Computed values

Compound; Space group; Theory; Remark; Result
RbGeI3; Pna2_1; r2SCAN+rVV10; -; "quadrupole coupling size (Ge) 10.1 MHz; highest NQR line (Ge) 1.61 MHz"
Ca2PdAs; P21/m; r2SCAN meta-GGA; -; "electrons per atom (filled shells, Pd 4d) 9.6; band centre from the Fermi level (filled shells, Pd 4d) -2.75 eV; electrons per atom (filled shells, As 4s) 1.8; band centre from the Fermi level (filled shells, As 4s) -10.81 eV; electrons per atom (filled shells, As 4p) 4.6; band centre from the Fermi level (filled shells, As 4p) -2.63 eV"
C8H12N2O3; P-1; r2SCAN+rVV10; -; "nearest neighbours (H–O) 0.98 Å; nearest neighbours (H–N) 1.02 Å; nearest neighbours (C–H) 1.08 Å; nearest neighbours (C–O) 1.23 Å; nearest neighbours (O–N) 1.31 Å; nearest neighbours (C–N) 1.37 Å"
CsAg2InCl6; R3; r2SCAN+rVV10; -; "quadrupole coupling size (In) 27.1 MHz; highest NQR line (In) 4.51 MHz"
Ba2Cu3AlGe4; P-4m2; r2SCAN meta-GGA; -; "plasma frequency 4.15 eV; rms Fermi velocity 5.91 ×10⁵ m/s; resistivity times mean free path 18.5 ×10⁻¹⁶ Ω m²; lowest plasma frequency 2.25 eV; highest plasma frequency 4.83 eV; resistivity times mean free path along best axis 14.1 ×10⁻¹⁶ Ω m²"
CuInUSe3; Cmcm; r2SCAN+rVV10; -; "field gradient Vzz (Cu) -0.43 ×10²¹ V/m²; field gradient's asymmetry (Cu) 0.50; quadrupole coupling size (Cu) 2.28 MHz; highest NQR line (Cu) 1.19 MHz; field gradient Vzz (In) 1.37 ×10²¹ V/m²; field gradient's asymmetry (In) 0.48"
Ta4NiSi; P4/mcc; r2SCAN meta-GGA; -; "interband ε2 (0.5 eV) 65; interband ε2 (0.75 eV) 40; interband ε2 (1 eV) 39; interband ε2 (1.25 eV) 35; interband ε2 (1.5 eV) 34; interband ε2 (2 eV) 26"
ScHf2Ag; Pmma; r2SCAN meta-GGA; -; formation energy -0.09 eV per atom
YGa3; R-3m; r2SCAN meta-GGA; -; states at the Fermi level 0.27 per eV per atom
NiMn3O8; R-3m; r2SCAN+U shifted to the HSE06 gap; -; "refractive index at long wavelengths 2.55; electronic permittivity 6.50; refractive index at 589 nm 2.76; birefringence at long wavelengths 0.073; birefringence at 589 nm 0.133; Abbe number 8.9"
Y4Pt3Cu; Pmm2; r2SCAN meta-GGA; -; "reflectance (450 nm) 46 %; reflectance (550 nm) 42 %; reflectance (633 nm) 47 %; reflectance (650 nm) 50 %"
TlAlF4; P4/mmm; r2SCAN with spin–orbit coupling; -; "valence spin splitting 0.00 meV; valence spin splitting coefficient α 0.00 eV Å; conduction spin splitting 0.00 meV; conduction spin splitting coefficient α 0.00 eV Å"
CrVO4-type TiPO4; Cmcm; r2SCAN+U; -; "energy above hull 0.0 meV/atom; density 3.50 g/cm³"
HfTaCAs; P-3m1; r2SCAN meta-GGA; -; "electrons per atom (filled shells, Hf 5d) 3.0; electrons per atom (filled shells, Ta 5d) 3.9; electrons per atom (filled shells, C 2p) 3.3; band centre from the Fermi level (filled shells, C 2p) -4.45 eV; electrons per atom (filled shells, As 4s) 1.5; band centre from the Fermi level (filled shells, As 4s) -11.95 eV"
C9H5N3; P2_1/c; r2SCAN+rVV10; -; "energy above hull 285 meV/atom; cohesive energy 5.48 eV/atom; density 1.47 g/cm³"
Li2NiBr4; Cmmm; r2SCAN+U shifted to the HSE06 gap; -; "onset of direct absorption at 1 per μm 3.80 eV; calculated onset above band gap 0.20 eV; onset of direct absorption at 10 per μm 4.05 eV; direct absorption at 589 nm 0.00 per μm; efficiency of an ideal solar cell 0.5 μm thick by direct absorption 0.2 %"
LaCeH4; P4/mmm; r2SCAN meta-GGA; -; "nearest neighbours (Ce–H) 2.41 Å; nearest neighbours (La–H) 2.45 Å"
Sr2Ir3PdSb4; P-4m2; r2SCAN meta-GGA; -; density 9.94 g/cm³
AgNiIrF6; P-31c; r2SCAN+U; -; magnetic moment 0.00 μB per atom
Cs2CdSnSe4; I-42m; r2SCAN+rVV10; -; "hole mass (in the ab plane) 1.1 m_e; hole mass (along c) 1.2 m_e"
GaSb3(PO4)6; R3; r2SCAN meta-GGA; -; elastic constant (C15) -3.1 GPa
LaNiRuGe2; I-4m2; r2SCAN meta-GGA; metallic, and in good metals electrons carry most of the heat; "electronic thermal conductivity by Wiedemann Franz at 300 K 33 W/(m K); bulk over shear modulus 1.80; longitudinal sound speed 5.02 km/s; transverse sound speed 2.83 km/s; mean sound speed 3.15 km/s; Debye temperature 358 K; minimum lattice thermal conductivity 0.86 W/(m K)"
Ta6CrRh; I4/mmm; r2SCAN meta-GGA; -; "interband ε2 (0.5 eV) 85; interband ε2 (0.75 eV) 54; interband ε2 (1 eV) 51; interband ε2 (1.25 eV) 44; interband ε2 (1.5 eV) 34; interband ε2 (2 eV) 23"
SbS6IF6; P2/c; r2SCAN+rVV10; -; "quadrupole coupling size (I) 2586 MHz; highest NQR line (I) 776 MHz"
LaY2Al2; P4/mbm; r2SCAN meta-GGA; -; "mean Bader charge (La) 0.55 e; mean Bader charge (Y) 1.29 e; mean Bader charge (Al) -1.57 e"
SrMg2Au2Zn2; R-3m; r2SCAN meta-GGA; -; "unscreened plasma energy of free electrons 5.97 eV; least unscreened plasma energy over polarisations 4.00 eV; lowest plasmon 8.89 eV; plasmonic quality −ε1/ε2 at 633 nm 1.6; sunlight absorbed by an opaque piece 28 %; daylight through a 10 nm film 48 %"
Zn2CrTa2O8; C2/c; r2SCAN+U; -; electron effective mass 4.20 electron masses
NbWAl6; P4/mmm; r2SCAN meta-GGA; -; "shear modulus 98.9 GPa; Young's modulus 242 GPa; Poisson ratio 0.22; density 5.95 g/cm³; hydrostatic bulk modulus 147 GPa; universal anisotropy index 0.88"
Ta2Mn2Ir2GaAl; P-4m2; r2SCAN meta-GGA; -; "quadrupole coupling size (Ga) 0.456 MHz; highest NQR line (Ga) 0.228 MHz; field gradient Vzz (Al) -0.036 ×10²¹ V/m²; field gradient's asymmetry (Al) 0.00; quadrupole coupling size (Al) 0.127 MHz; highest NQR line (Al) 0.038 MHz"
Zr2CoBi; P2_1/m; r2SCAN meta-GGA; -; Curie Weiss temperature -238 K
Pd7CuAs2; I4/mmm; r2SCAN meta-GGA; -; "quadrupole coupling size (As) 11.4 MHz; highest NQR line (As) 5.71 MHz"
Sc2GaAlC; P4/mmm; r2SCAN meta-GGA; -; "shear modulus 94.6 GPa; Young's modulus 223 GPa; Poisson ratio 0.18; density 4.12 g/cm³; hydrostatic bulk modulus 116 GPa; universal anisotropy index 0.16"